Computed values

Calculations on Be on In's site in zinc-blende InP [F-43m] (charge -1, Td symmetry) with PBEsol at r2SCAN's lattice yield a ⟨d(Be–P)⟩ (defect Be, 4 neighbors, 64-site cell, 1 k-point) of 2.264 angstrom.